{"compound": "trigonal CrRu12Ge10As", "space_group": "P3, No. 143", "method": "r2SCANh", "theoretical density [g/cm³]": 10.12, "formation energy ΔE_cp relative to the most competing phases [meV/atom]": 72}